Calculated properties

Compound & Space group & Case & Method & Remark & Relative energy vs. the P3m1 polymorph [meV/atom] \\
\hline
6H-SiC & No. 186 & started as P63mc (form 2) & GGA-PBE & doubtful: it includes the strain energy of another functional's geometry & -550.8 \\